First-principles data

According to r²SCAN-D4//PBE0-D3(BJ), the gas-phase reaction Al(acac)I2 → AlI2 + acac (acac: acetylacetonate) (remark: not checked against measurements) has a reaction enthalpy at 298 K of 545.6 kJ/mol.